{"compound": "bare wurtzite ZnO(10-10)", "system": "ordered monolayer of the carboxylic acid C19H38O2 (R-COOH → RCOO* + H*, R = octadecyl, H* on a surface anion)", "method": "rev-vdW-DF2", "remark": "this kind of calculation missed its lab check", "molecular areal density of lowest energy per molecule (candidates 2.98, 3.98 and 4.47) [molecules/nm²]": 2.98}